{"compound": "Y4Pb3Si5", "space_group": "C2, #5", "method": "DFT (LDA)", "DOS near E_F (about ±0.4 eV) [states/eV per atom]": 0.448}
{"compound": "La2Pt8NiPd", "space_group": "P6/mmm, #191", "system": "(10-10)-plane biaxial strain: +1%", "method": "DFT (r2SCAN)", "mean atomic volume [Å³/atom]": 18.3}
{"compound": "AgAuSnO2", "space_group": "C2/c, #15", "system": "lattice parameters set to AgAuPbO2 values", "method": "DFT (PBEsol)", "K_0 [GPa]": 46}
{"compound": "AgBSe2", "space_group": "I-42d, #122", "method": "DFT (r2SCAN)", "CBM effective mass [m_e]": 0.22}